First-principles data

At the r²SCAN level, Ga$_2$Zr (P4/nmm, tetragonal) shows a net magnetic moment of 0.00 μB/atom.